Calculated properties

When RhCl(PF3)2* on B-precovered Rh(211), 11.2 B nm⁻² (1.78 nm² cell) is calculated with rev-vdW-DF2 (remark: the surface itself rearranges; a bond is so stretched that an adsorbate may be little more than its pieces; it may split as it lands), the q_ads (Bader) is -0.48 e, the adsorption-induced work function shift Δφ is 0.22 eV and the maximum harmonic vibrational wavenumber of the adsorbate is 826 cm-1.

We ran rev-vdW-DF2 on CH3O adsorbed on Mo(110) with a precoverage of 12.5 CO nm⁻² (1.12 nm² cell) and found that its q_ads (Bader) is -0.47 e, its adsorption-induced work function shift Δφ is -0.03 eV and its maximum harmonic vibrational wavenumber of the adsorbate is 3153 cm-1.

When SiH3(NiPr2) adsorbed on hydroxylated wurtzite ZnO(0001), with 5.6 bridging OH per nm² (coverage 0.92 per nm², intact) is calculated with r2SCAN+rVV10 (remark: the slab has an unscreened polarization field; at best metastable, as a reacted form is lower in r2SCAN+rVV10; a bond of the surface opens), the adsorbate net charge from Bader analysis is 0.26 e and the change in vacuum level on adsorption is 1.03 eV.

We ran rev-vdW-DF2 on Ru(Me-amd)2(CO)2 adsorbed on Ru(10-15) precovered with 5.9 Al per nm² (1.69 nm² cell, Me-amd: N,N'-dimethylacetamidinate) and found that its q_ads (Bader) is -2.08 e, its adsorption-induced work function shift Δφ is -0.95 eV and its maximum harmonic vibrational wavenumber of the adsorbate is 3093 cm-1.

When atomic F adsorbed on Ru/Si-terminated CsCl-type RuSi(110) precovered with 14.4 F per nm² (0.97 nm² cell) is calculated with rev-vdW-DF2 (remark: the surface itself rearranges; the layer rearranges into a lower form than its reference; an adsorbed state may be short-lived; the layer has a lower arrangement that the search missed; the search may have missed a lower arrangement of the layer; may include a further rebuilding of the surface; the layer is metastable), the q_ads (Bader) is -0.82 e, the adsorption-induced work function shift Δφ is 0.02 eV and the maximum harmonic vibrational wavenumber of the adsorbate is 603 cm-1.

We ran rev-vdW-DF2 on SiI3* on Co/Si-terminated CoSi(100) precovered with 7.7 O*/nm² (1.17 nm² cell) (remark: the surface itself rearranges; the layer rearranges into a lower form than its reference; the layer has a lower arrangement that the search missed) and found that its q_ads (Bader) is 0.12 e and its adsorption-induced work function shift Δφ is -0.18 eV.

When trisilylamine adsorbed on fluorinated rutile TiO2(110), with 5.2 terminal F and 5.2 bridging F per nm² (coverage 0.87 per nm², intact) is calculated with r2SCAN+rVV10 (remark: the gap nearly closes, so it's sensitive to the cell and method; the surface is metastable, as it has a lower form; at best metastable, as a reacted form is lower in r2SCAN+rVV10), the adsorbate net charge from Bader analysis is 0.10 e and the change in vacuum level on adsorption is -0.16 eV.

When AlH3I adsorbed on Al-terminated D023-ZrAl3(110) is calculated with rev-vdW-DF2, the q_ads (Bader) is -1.77 e, the adsorption-induced work function shift Δφ for a surface area of 1.47 nm² per adsorbate is 0.25 eV and the maximum harmonic vibrational wavenumber of the adsorbate is 1336 cm-1.

We ran r2SCAN+rVV10 on TMCS on bare Re(0001) (coverage 0.95 per nm², intact) (remark: at best metastable, as a reacted form is lower in r2SCAN+rVV10) and found that its adsorbate net charge from Bader analysis is -0.01 e and its ΔWF on adsorption is -1.24 eV.

When adsorbed Ta(CH3)3Cl2 on Al-terminated Al3Ta(110) carrying 17.9 pre-adsorbed Ta per nm² (1.4 nm² cell) is calculated with rev-vdW-DF2 (remark: it may split as it lands), the q_ads (Bader) is -1.70 e, the adsorption-induced work function shift Δφ is 0.05 eV and the maximum harmonic vibrational wavenumber of the adsorbate is 2984 cm-1.

We ran r2SCAN+rVV10 on CoCp(CO)2 adsorbed on W(110), with half a layer of O in threefold hollows (2×1) (coverage 0.88 per nm², intact) (remark: at best metastable, as a reacted form is lower in r2SCAN+rVV10) and found that its adsorbate net charge from Bader analysis is -1.56 e and its ΔWF on adsorption is -0.83 eV.

When Si2H6* on Si-terminated RhSi(011) (MnP prototype, b < a < c) at a preadsorbed Cl coverage of 8.8 nm⁻² (1.58 nm² cell) is calculated with rev-vdW-DF2 (remark: an adsorbed state may be short-lived), the q_ads (Bader) is 0.02 e, the adsorption-induced work function shift Δφ is 0.03 eV and the maximum harmonic vibrational wavenumber of the adsorbate is 2171 cm-1.